Calculated properties

DyNiAl (space group P-62m) by DFT (r2SCAN) -> formation energy -0.6 eV/atom
RhSiP (space group Pmn2_1) by DFT (r2SCAN) -> formation energy -0.6 eV/atom